Simulation summary

Formula & Symmetry & System & Method & Remark & Result \\
\hline
dititanium nitride & P4$_2$/mnm & diffusion of interstitial Mo & r²SCAN & - & magnetic moment of Mo at the transition state 0.0 μ_B; relaxation volume at the saddle point 15.0 Å3; nearest molybdenum-titanium distance at the transition state 2.19 Å; nearest molybdenum-nitrogen distance at the transition state 2.24 Å \\
copper & Fm-3m & Mo impurity on the (100) surface, unreconstructed vicinal (9 -1 1) surface, steps along [011], terrace width 11.4 Å, one Mo per 7.6 Å of step length, Mo substituting for a step-edge Cu atom & RPBE on rescaled PBEsol geometries & relaxed with another moment than this method's & local magnetic moment on Mo 2.8 μ_B \\